First-principles data

Task: estimate the r²SCAN result for Sc2MnNi2Sn in P-3m1, No. 164.
Answer: energy of formation -0.44 eV per atom

Task: estimate the PBEsol result for Y2VIr3 in R-3m.
Answer: bulk modulus 192 GPa